{"compound": "trigonal Ba₂SiVS₆", "space_group": "#164", "method": "MACE-MPA-0 (machine-learned potential)", "ΔHf [eV per atom]": -1.23}
{"compound": "trigonal ordered CdS₀.₅Se₀.₅", "space_group": "#156", "system": "+2.4% biaxial strain in the (10-10) plane, other dimensions held", "method": "DFT-PBE", "average nearest-neighbor distance [Å]": 2.643, "distance from cadmium to the closest atom in its first coordination shell [Å]": 2.618, "maximum first-shell bond length around cadmium [Å]": 2.742}